{"compound": "rhombohedral FGaSe", "space_group": "R3m", "system": "pressurized to 6 GPa", "method": "DFT-LDA", "mean atomic volume [Å3/atom]": 18}
{"compound": "tetragonal LaPtSb", "space_group": "I41md", "method": "MS-PBEl", "mean atomic volume [Å3/atom]": 26}
{"compound": "CsCl-type AlY", "method": "DFT (PBEsol)", "mean atomic volume [Å3/atom]": 23}
{"compound": "BaNbCuAs2", "space_group": "I-4m2", "method": "DFT (PBEsol)", "mean atomic volume [Å3/atom]": 22}
{"compound": "orthorhombic ordered In0.75Ga0.25P0.75As0.25", "space_group": "Amm2", "method": "r2SCAN meta-GGA", "mean atomic volume [Å3/atom]": 25}
{"compound": "orthorhombic ordered Hf0.5Zr0.25Ti0.25O2", "space_group": "Cmmm", "method": "N12", "mean atomic volume [Å3/atom]": 12}
{"compound": "cubic CuPt", "space_group": "Pm-3m", "method": "OFR2", "mean atomic volume [Å3/atom]": 13}
{"compound": "Y4Te3Se4", "space_group": "C2/m", "method": "TM", "mean atomic volume [Å3/atom]": 29}
{"compound": "orthorhombic AgSb2Sn", "space_group": "Cmmm", "method": "HSE06 hybrid DFT", "mean atomic volume [Å3/atom]": 26}
{"compound": "trigonal CoFe2Ir6", "space_group": "P-31m", "system": "(0001) biaxial strain, ε = +1.5%", "method": "DFT (PBEsol)", "mean atomic volume [Å3/atom]": 13}
{"compound": "cubic CoFe2Pb", "space_group": "F-43m", "method": "DFT (PBEsol)", "mean atomic volume [Å3/atom]": 14}
{"compound": "cubic Cu4Pd3Zn", "space_group": "Im-3m", "method": "PET-OMat-S (machine-learned potential)", "mean atomic volume [Å3/atom]": 13}
{"compound": "AlBNP", "space_group": "P3m1", "system": "at 10 GPa", "method": "DFT-LDA", "mean atomic volume [Å3/atom]": 11}
{"compound": "rhombohedral Al2Ga3In2Sb7", "space_group": "R3m", "method": "r2SCAN meta-GGA", "mean atomic volume [Å3/atom]": 31}
{"compound": "rhombohedral BCl2CsO3Zn2", "space_group": "R32", "method": "DFT (PBEsol)", "mean atomic volume [Å3/atom]": 23}
{"compound": "hexagonal Se2TaTe2W", "space_group": "P-6m2", "method": "rVV10", "mean atomic volume [Å3/atom]": 25}